First-principles data

Q: What does r2SCAN give for an O atom (bonded to 3 Ga; 2.92 Å from the defect) at an O vacancy holding two H (charge +2; as one H on metal and a hydroxyl; the missing O was bonded to 1 In, 1 Ga and 1 Zn; nearest metals Ga at 2.1 Å, Zn at 2.2 Å, In at 2.7 Å, Ga at 2.8 Å and Zn at 3.1 Å) in In-Ga-Zn oxide (amorphous, 1:4:1 metal atomic ratio) (remark: not checked against measurements; a learned potential made the glass; without the cell's charged background, about 0.2 eV higher per unit of positive charge; with the core hole its sign may differ)?
A: The initial-state O 1s binding-energy shift (relative to its element's mean in the defect-free film) is 0.17 eV and the initial-state O 1s binding-energy shift (relative to the same atom without the defect) is 0.30 eV.